- tetragonal Pb₂Ir₂O₅ in P4/mmm, tetragonal: DFT (PBE) (remark: doubtful) average volume per atom 14 Å³ per atom
- monoclinic PtN₆H₁₂O₄ in C2/m, monoclinic: r²SCAN+rVV10 (remark: doubtful: the cells may be in different spin or electronic states, so their differences needn't come from the stated change) average volume per atom 7 Å³ per atom